Simulation summary

## silicon dangling bond with one germanium and two silicon neighbors close to the interface of nitrided SiO₂ on Si₀.₇₅Ge₀.₂₅(110) coherently strained to silicon, located in Si₀.₇₅Ge₀.₂₅, interface 1 at a distance of 0.7 Å
r2SCAN results
remark: one site in one model; shallow levels aren't counted
stable defect charge at EF − EV = 0, with EV that of Si₀.₇₅Ge₀.₂₅: 0.00 e
stable defect charge state at EF = EC of Si₀.₇₅Ge₀.₂₅: -1 e

## Si vacancy near the pseudomorphic Si₀.₇₅Ge₀.₂₅/Si(001) interface, 2.0 Å into the Si from interface 1, at a site bonded to 4 Si
HISS results
remark: one site in one model; shallow levels aren't counted; a nearby site is lower; a lower state of another sort isn't counted
stable defect charge at EF − EV = 0, with EV that of Si₀.₇₅Ge₀.₂₅: 1 e
stable defect charge state at EF = EC of Si₀.₇₅Ge₀.₂₅: -2 e

## O vacancy with added H near the interface of HfO2/SiO2 on Si0.75Ge0.25(001) strained to Si, 0.1 Å inside the amorphous SiO₂ layer, measured from interface 1 with the upper (001) face of Si₀.₇₅Ge₀.₂₅
HISS results
remark: one site in one model; shallow levels aren't counted
stable defect charge at EF − EV = 0, with EV that of Si₀.₇₅Ge₀.₂₅: 1 e
stable defect charge state at EF = EC of Si₀.₇₅Ge₀.₂₅: -1 e